First-principles data

GeSe (germanium selenide), atomically thin sheet, in-plane ε_xx = ε_yy = -1.5%
functional: LDA
electron affinity: 3.65 eV

SnAs (space group Fm-3m), on the lattice of SnP
functional: PBEsol+SOC
theoretical band gap: 0.00 eV